First-principles data

Task: estimate the r²SCAN+SOC result for Br replacing Se in Y₈CuTe₄Se₃ (space group R3̄m) (on 1 of 6 sublattice sites).
Answer: DOS within ~0.4 eV of EF 0.452 states/eV per atom

Q: What does vdW-DF3-opt1 give for BaMo₃Se₃ (space group P6₃/m) (remark: doubtful: it includes the strain energy of another functional's geometry)?
A: The formation energy is -0.9 eV per atom.

Q: What does LDA give for Cu4PdO8 (space group F-43m)?
A: The calculated band gap is 0.0 eV.

Task: estimate the GGA-PBEsol result for the (112̄0) surface plane of Co₂NiAl₃ (space group P3m1) (thickness t = 8.1 Å).
Answer: mean NN distance 2.353 Å, film thickness t from the outermost nuclear positions 7.266 Å and separation of the closest pair of atoms 2.243 Å

Q: What does r²SCAN give for a sheet of HfS2?
A: The E_vac − E_VBM is 6.7 eV.

Task: estimate the PET-OMat-S (machine-learned potential) result for MnFeNiGa (space group F4̄3m).
Answer: polycrystalline P-wave velocity 5.828 km s⁻¹, shear sound speed (polycrystalline) 3.110 km s⁻¹ and elastic-constant Debye temperature TD 453.5 K

Experimentally, bulk LaZnPO (P4/nmm) has a band gap of 1.5 eV (approximate).
Q: What does HSEsol+SOC give for the (101) surface of LaZnPO (space group P4/nmm) (10.9 Å film)?
A: The calculated band gap is 1.8 eV.

Q: What does GGA-PBEsol give for the (100) surface of ScAuAg (space group P4/nmm) (3.5 Å film)?
A: The DOS within ~0.2 eV of EF is 0.875 states/eV per atom.

Q: What does SOGGA give for Ba₃Ga₄Si₂ (space group C2/m)?
A: The DOS within ~0.4 eV of EF is 0.509 states/eV per atom.

Task: estimate the HSE result for the (100) surface of ScNb2B4 (space group Immm) (7.8 Å film) (remark: doubtful: it includes the strain energy of another functional's geometry).
Answer: specific surface energy 3.6 J/m2

Task: estimate the HSEsol result for the (101̄0) surface plane of TiRhP (space group P6̄2m) (thickness t = 5.4 Å) (remark: doubtful: it includes the strain energy of another functional's geometry).
Answer: specific surface energy 2.7 J/m2

Task: estimate the GGA-PBEsol result for a neutral La monovacancy (8-fold site) in La₃In₃Ga (space group P1̄) (28-atom cell, chemical potentials of the pure elements).
Answer: defect formation enthalpy ΔHf 2.8 eV